* AlGa₂Pd₈ (#71): r2SCAN colour CIELAB (L*) 82, colour CIELAB (a*) -1, colour CIELAB (b*) 1, colour CIELAB (C*) 1
* TiNb5C6 (C2/m): r2SCAN colour CIELAB (L*) 67, colour CIELAB (a*) 4, colour CIELAB (b*) 3, colour CIELAB (C*) 5
* Au₇Ca₂ (#63): r2SCAN colour CIELAB (L*) 83, colour CIELAB (a*) 2, colour CIELAB (b*) 11, colour CIELAB (C*) 11
* Co₃La₂ (#164): r²SCAN+rVV10 colour CIELAB (L*) 80, colour CIELAB (a*) -1, colour CIELAB (b*) 2, colour CIELAB (C*) 3